Calculated properties

Within harmonic transition-state theory on RPBE//rev-vdW-DF2, the reaction Ta((CH3)3CN)(NH2)* → Ta((CH3)3CN)* + NH2* on N-terminated ε-TaN(10-11) is found to have a log10(k_1/s⁻¹), forward step, T = 200 °C of 2.8, a log10(k_1/s⁻¹), forward step, T = 300 °C of 4.6, a log10(k_1/s⁻¹), forward step, T = 400 °C of 5.9 and a log10 of the reverse rate constant in s⁻¹ at 300 °C, per site at unit coverages of 8.9. Within harmonic transition-state theory on RPBE//rev-vdW-DF2, breakdown of CCHCH(O)CHC already adsorbed on iridium (111) into CCHCHO* and CHC* is found to have a log10(k_1/s⁻¹), forward step, T = 200 °C of 5.3, a log10(k_1/s⁻¹), forward step, T = 300 °C of 6.8, a log10(k_1/s⁻¹), forward step, T = 400 °C of 7.8 and a log10 of the reverse rate constant in s⁻¹ at 300 °C, per site at unit coverages of 4.8. Within harmonic transition-state theory on RPBE//rev-vdW-DF2, the reaction Co(acac)3* + H* → Co(acac)2* + Hacac* on Si-terminated CoSi2(111) (Hacac: acetylacetone (enol), acac: acetylacetonate) (remark: the path may rise further; only an estimate, as no saddle converged) is found to have a log10 of the forward rate coefficient in s⁻¹ per surface site at 200 °C, for unit coverages of the reactants of 10.3, a log10 of the forward rate coefficient in s⁻¹ per surface site at 300 °C, for unit coverages of the reactants of 11.1, a log10 of the forward rate coefficient in s⁻¹ per surface site at 400 °C, for unit coverages of the reactants of 11.5 and a log10 of the reverse rate constant in s⁻¹ at 300 °C, per site at unit coverages of 12.7. the reaction Rh(CH2CHCHCH)(Cp)* → Rh(Cp)* + CH2CHCHCH* on Rh(111) was studied in harmonic transition-state theory on r2SCAN+rVV10//rev-vdW-DF2 (remark: the same calculation in rev-vdW-DF2 missed its lab check on barriers; the slab's lower magnetic state isn't used), where its log10(k_1/s⁻¹), forward step, T = 200 °C equals 11.4, its log10(k_1/s⁻¹), forward step, T = 300 °C equals 11.7, its log10(k_1/s⁻¹), forward step, T = 400 °C equals 11.9 and its log10 of the reverse rate constant in s⁻¹ at 300 °C, per site at unit coverages equals 11.0. Within harmonic transition-state theory on optB88-vdW//rev-vdW-DF2, chain-C6(ad) → 2 CCC(ad) on the Si termination of NiSi2(111) (chain-C6: a chain of bare carbon atoms) (remark: the same calculation in rev-vdW-DF2 missed its lab check on barriers; the surface itself rearranges; a much lower path may exist) is found to have a log10(k_1/s⁻¹), forward step, T = 200 °C of -11.7, a log10(k_1/s⁻¹), forward step, T = 300 °C of -7.1 and a log10(k_1/s⁻¹), forward step, T = 400 °C of -3.8. the decomposition of surface-bound CH2 to surface-bound CH and hydrogen adatom on W(110) was studied in harmonic transition-state theory on r2SCAN+rVV10//rev-vdW-DF2 (remark: the same calculation in rev-vdW-DF2 missed its lab check on barriers), where its log10(k_1/s⁻¹), forward step, T = 200 °C equals 12.8, its log10(k_1/s⁻¹), forward step, T = 300 °C equals 12.9, its log10(k_1/s⁻¹), forward step, T = 400 °C equals 12.9 and its log10 of the reverse rate constant in s⁻¹ at 300 °C, per site at unit coverages equals 3.0. CNH* dissociation to CN* and H* on NiSi(010) with mixed Ni/Si termination (indexed with b < a < c) was studied in harmonic transition-state theory on optB88-vdW//rev-vdW-DF2 (remark: the same calculation in rev-vdW-DF2 missed its lab check on barriers), where its log10(k_1/s⁻¹), forward step, T = 200 °C equals 5.3, its log10(k_1/s⁻¹), forward step, T = 300 °C equals 6.7, its log10(k_1/s⁻¹), forward step, T = 400 °C equals 7.7 and its log10 of the reverse rate constant in s⁻¹ at 300 °C, per site at unit coverages equals 3.8. dissociation of adsorbed CO into C* and O* on Ru(10-15) was studied in harmonic transition-state theory on RPBE//rev-vdW-DF2, where its log10(k_1/s⁻¹), forward step, T = 200 °C equals 3.1, its log10(k_1/s⁻¹), forward step, T = 300 °C equals 4.8, its log10(k_1/s⁻¹), forward step, T = 400 °C equals 6.0, its log10 of the reverse rate constant in s⁻¹ at 300 °C, per site at unit coverages equals 1.5 and its log10 γ at 300 °C, γ = reaction probability per gas-surface collision equals -0.2. Within harmonic transition-state theory on rev-vdW-DF2, loss of one I atom from adsorbed SiH2I to the surface, forming SiH2* and I*, on Si-terminated MoSi2(112) in the tetragonal phase (remark: this method missed its lab check on barriers) is found to have a log10(k_1/s⁻¹), forward step, T = 200 °C of 8.5, a log10(k_1/s⁻¹), forward step, T = 300 °C of 9.2, a log10(k_1/s⁻¹), forward step, T = 400 °C of 9.6 and a log10 of the reverse rate constant in s⁻¹ at 300 °C, per site at unit coverages of 5.0. the surface reaction SiI3N(CH3)2(ads) → SiI2N(CH3)2(ads) + I(ads) on C49-TiSi2(021) with Si termination (lattice parameters a < c < b) was studied in harmonic transition-state theory on rev-vdW-DF2 (remark: this method missed its lab check on barriers), where its log10(k_1/s⁻¹), forward step, T = 200 °C equals 10.4, its log10(k_1/s⁻¹), forward step, T = 300 °C equals 10.9, its log10(k_1/s⁻¹), forward step, T = 400 °C equals 11.3, its log10 of the reverse rate constant in s⁻¹ at 300 °C, per site at unit coverages equals -2.9 and its log10 γ at 300 °C, γ = reaction probability per gas-surface collision equals -0.4. N(CH3)3_ads → CH3N(CH2)CH3_ads + H_ads on aluminum-terminated theta-phase CuAl2(001) was studied in harmonic transition-state theory on r2SCAN+rVV10//rev-vdW-DF2 (remark: the same calculation in rev-vdW-DF2 missed its lab check on barriers), where its log10(k_1/s⁻¹), forward step, T = 200 °C equals -1.4, its log10(k_1/s⁻¹), forward step, T = 300 °C equals 1.0, its log10(k_1/s⁻¹), forward step, T = 400 °C equals 2.8, its log10 of the reverse rate constant in s⁻¹ at 300 °C, per site at unit coverages equals 2.9 and its log10 γ at 300 °C, γ = reaction probability per gas-surface collision equals -7.1. the splitting of adsorbed TiBr2 into adsorbed TiBr and one bromine adatom on the silicon-terminated (210) face of TiSi (axis lengths b < c < a) was studied in harmonic transition-state theory on optB88-vdW//rev-vdW-DF2 (remark: the same calculation in rev-vdW-DF2 missed its lab check on barriers; the saddle has no imaginary mode on a rigid slab), where its log10(k_1/s⁻¹), forward step, T = 200 °C equals 2.7, its log10(k_1/s⁻¹), forward step, T = 300 °C equals 4.5, its log10(k_1/s⁻¹), forward step, T = 400 °C equals 5.7 and its log10 of the reverse rate constant in s⁻¹ at 300 °C, per site at unit coverages equals 12.9.